Simulation summary

Within rev-vdW-DF2//r2SCAN+rVV10, the reaction Al* + F* + SiBr4(g) → AlBr* + SiFBr3(g) at a top Al atom (originally bonded to 6 F) on α-AlF₃(011̄2), six-coordinated site (1.92 nm² supercell) (remark: not checked against measurements) is found to have a ligand-uptake reaction energy of -0.10 eV.